| compound | symmetry | theory | computed lowest direct bandgap [eV] |
|---|---|---|---|
| C11H13BrO | P21 | r²SCAN+rVV10 | 4.20 |